{"formula": "aminated monoclinic HfO₂(001) (bridging NH₂: 3.8 nm⁻², bridging OH: 3.8 nm⁻²)", "case": "O atom (bonded to C, and to Hf of the surface; accepting an H bond from O) of intact adsorbed acetylacetone (enol), coverage 0.95 × 10¹⁴ cm⁻²", "xc": "r2SCAN ΔSCF on r2SCAN+rVV10 geometries", "remark": "its lab check passed, but had no case like this; the surface is metastable, as it has a lower form; at best metastable, as a reacted form is lower", "O 1s core-level binding energy (CLBE, from the surface's pre-adsorption vacuum level, aligned to one measured peak) [eV]": 536.86, "O 1s core-level shift with respect to the substrate line [eV]": 2.15, "O 1s core-level shift excluding final-state screening, relative to the same line of the substrate [eV]": 1.41, "core-hole screening contribution to the O 1s BE shift relative to the substrate signal [eV]": 0.74}
{"formula": "α-Al₂O₃", "sg": "R3̄c, rhombohedral", "case": "complex of germanium on the aluminum site and a vacant oxygen site, μ_tot(q = 0) = 1 μB, μ_tot(q = -1) = 0 μB", "xc": "HISS", "configuration-coordinate difference ΔQ between the q = 0 and q = -1 equilibrium geometries [amu^½ Å]": 1.82, "maximum ionic displacement between the 0 and -1 charge states [Å]": 0.21}
{"formula": "excess nitrogen atom in a-W₄N", "case": "avg. over cells, lowest-energy site occupancy 1/2, equilibrium with N₂ (ideal gas)", "xc": "DFT-r2SCAN", "remark": "not checked against measurements; the glass itself settled at a site, which makes this unsure; a learned potential made the glass", "log₁₀[p_gas(25 °C)/bar]": -36.3, "log₁₀[p_gas(100 °C)/bar]": -27.1, "log₁₀[p_gas(400 °C)/bar]": -10.9}
{"formula": "H-passivated Ge(100)-2×1 surface made up of H–Ge–Ge–H dimers", "case": "band of the antisymmetric N-C stretch of CH3 bonded to N (3 modes per cell) at the reacting site after the step Ge-H* + Hf(NMe2)4 → Ge-Hf(NMe2)3* + HNMe2, cell covering 1.3 square nanometres", "xc": "DFT-PBEsol", "remark": "the product may have lower forms", "bond length averaged over the stretching bonds [Å]": 1.443}
{"formula": "cubic Y₂O₃", "sg": "Ia3̄, cubic", "case": "aluminum on the yttrium site, Y site with O coordination number 6 and average bond distance 2.28 Å, supercell moment 0 μB for charge 0, 1 μB for charge -1", "xc": "HISS", "remark": "the host also self-traps holes; such values missed their lab check", "full width at half maximum of the emission band at 0 K for hole capture at charge -1 [eV]": 0.57}
{"formula": "CHCCHCC_ad on the CoAl(110) facet terminated by both Al and Co and already bearing O adatoms at an areal density of 4.4 nm⁻²", "case": "0.91 nm² of surface per periodic cell", "xc": "r2SCAN+rVV10//rev-vdW-DF2", "remark": "the same calculation in rev-vdW-DF2 missed its lab check on clean surfaces; the energy of spin polarization is rev-vdW-DF2's; the layer rearranges into a lower form than its reference; the slab's lower magnetic state isn't used", "energy of formation from CH₄(g) and H₂(g) [eV]": 6.97, "adsorption energy difference from the bare surface (positive if weaker) [eV]": 0.53}
{"formula": "Al₂O₃/Si(001) interface", "case": "interstitial H (charge +1; 7.8 Å into the Si from the interface; nearest its centre are H at 0.0 Å, Si at 1.6 Å and Si at 1.6 Å) in a stack", "xc": "PBEsol on HSE06 geometries", "remark": "atoms' shifts narrowly missed their lab check; one small model of the interface", "mean initial-state Si 2p core-level shift (CLS) in binding energy due to the defect for 2 atoms at 1.6 Å from its centre [eV]": 0.94, "mean initial-state Si 2p core-level shift (CLS) in binding energy due to the defect for 2 atoms at 3.0 Å from its centre [eV]": 0.37, "mean initial-state Si 2p core-level shift (CLS) in binding energy due to the defect for 4 atoms at 3.1 Å from its centre [eV]": 0.38, "defect-induced initial-state Si 2p CLS of a single atom at 3.8 Å from the centre of the defect [eV]": 0.34, "defect-induced initial-state Si 2p CLS of a single atom at 3.9 Å from the centre of the defect [eV]": 0.33, "mean initial-state Si 2p core-level shift (CLS) in binding energy due to the defect for 4 atoms at 4.0 Å from its centre [eV]": 0.32}
{"formula": "amorphous InGaZnO4 with 6.9 OH per nm²", "case": "In atom (in ClHInO; bonded to O and Cl, and to 3 O of the surface) of the adsorbed product of the step O-InCl2* + H2O → O-InCl(OH)* + HCl (earlier: InCl3 monomer binds at O-H and loses Cl as HCl), coverage 0.86 per nm²", "xc": "r2SCAN+rVV10", "remark": "one small patch, and a learned potential made the glass; the surface is metastable, as it has a lower form; the product may have lower forms", "r(In-O) [Å]": 2.11, "r(In-Cl) [Å]": 2.37, "length of the shortest bond from indium to surface oxygen [Å]": 2.14, "In-O bond length to surface (max) [Å]": 2.28, "height relative to the topmost heavy atom of the surface before adsorption [Å]": -0.7}